Calculated properties

crystal  space group  system  method  remark  result
FeCoB  Ima2  -3% (001) biaxial strain  PBE  -  longest distance from Fe to its first shell of neighbours 2.734 Å; strain normal to the (001) plane 2.627 %
MnFeGa2F10  C2/m  -3% (001) biaxial strain  PBE  -  longest distance from Fe to its first shell of neighbours 1.925 Å; strain normal to the (001) plane 2.929 %
FeNiB2  Pmn21  -2.4% biaxial strain in the (001) plane  PBE  -  longest distance from Fe to its first shell of neighbours 2.180 Å; strain normal to the (001) plane 2.228 %
Fe2Co3Ni3  Fmmm  -3% strain applied along the [010] axis  PBEsol  -  longest distance from Fe to its first shell of neighbours 2.494 Å; mean transverse strain 1.241 %
RuFe  Cm  -0.5% (001) biaxial strain  PBEsol  doubtful  longest distance from Fe to its first shell of neighbours 2.641 Å; strain normal to the (001) plane 0.433 %
Mn2Fe3Co3  Pmm2  +2.4% strain applied along the [100] axis  PBEsol  doubtful  longest distance from Fe to its first shell of neighbours 2.491 Å; mean transverse strain -0.484 %
MnFe2  Fmmm  -  PBE  -  longest distance from Fe to its first shell of neighbours 2.463 Å
Fe5Pt3Ni4  Pm  -1.2% biaxial strain in the (001) plane  PBEsol  -  longest distance from Fe to its first shell of neighbours 2.692 Å; strain normal to the (001) plane 1.011 %
Fe2Ni  C2/m  -1% biaxial strain in the (001) plane  PBEsol  -  longest distance from Fe to its first shell of neighbours 2.554 Å; strain normal to the (001) plane 1.077 %
ordered FeS0.5Se0.5  P21/m  -2% strain applied along the [100] axis  PBE  -  longest distance from Fe to its first shell of neighbours 2.743 Å; mean transverse strain 0.768 %
FeCoB2  Pmc21  -3.6% (001) biaxial strain  PBEsol  -  longest distance from Fe to its first shell of neighbours 2.152 Å; strain normal to the (001) plane 4.477 %
Fe3CoPdNi7  Pmm2  +0.75% biaxial strain in the (001) plane  PBEsol  -  longest distance from Fe to its first shell of neighbours 2.585 Å; strain normal to the (001) plane -0.886 %
BaFe2S3  Cmcm  +0.75% strain applied along the [100] axis  PBE  doubtful  longest distance from Fe to its first shell of neighbours 2.175 Å; mean transverse strain -0.212 %
MnFePt2Ni4  C2/m  +2.25% strain applied along the [001] axis  PBE  -  longest distance from Fe to its first shell of neighbours 2.666 Å; mean transverse strain -0.637 %
Fe2PtNi  P2/m  -0.75% (001) biaxial strain  PBE  -  longest distance from Fe to its first shell of neighbours 2.643 Å; strain normal to the (001) plane 0.454 %
FeSbAs  Pmn21  +0.5% (001) biaxial strain  PBE  -  longest distance from Fe to its first shell of neighbours 2.597 Å; strain normal to the (001) plane -0.167 %